manganese silicide MnSi2 (space group P6_422) / PBEsol / E_form: -0.4 eV per atom
rubidium cadmium zinc arsenide Rb2CdZnAs2 (space group P-6m2) / PBEsol / B0: 30 GPa
LaHg3Al (space group I4mm) / r2SCAN / ρ: 10.56 g cm⁻³ / average nearest-neighbour interatomic distance: 2.776 Å / a: 4.632 Å / c lattice constant: 11.25 Å / mean distance between the Hg site and its first-shell neighbors: 2.808 Å
SnSSe (space group P2_1/m) / GW (G0W0@r²SCAN) / calculated minimum direct energy gap: 1.869 eV
SrNa2GeBr6 (space group R3) / MVS / average electron effective mass: 1.39 m_0
MoTiS2Se2 (space group P-6m2) / vdW-DF3-opt2 / E_form: -1.0 eV per atom
CdZnAlIn3O8 (space group R3m) / LDA / E_form: -2.0 eV per atom
NbRu3B (space group Pm-3m) / HISS+SOC (remark: without LO-TO splitting) / highest phonon wavenumber at q = 0 (without LO–TO splitting): 705 cm^-1